Computed values

The (11-20) surface of Na6AsBi (P-6m2) (10.5 Å film) was studied in optPBE-vdW, where its ionization potential (IP) equals 3.5 eV.